Calculated properties

At the DFT-HSE06 level, wurtzite Al0.75Sc0.25N with Hf on 6.25% of the cation sites and compensating vacancies on 2.08% of the cation sites (stress-free, one quasi-random Al32Sc12Hf3N48 cell) (remark: the same calculation in r2SCAN+rVV10 missed its lab check) shows an optical permittivity perpendicular to c of 4.76 and an optical permittivity along c of 5.02.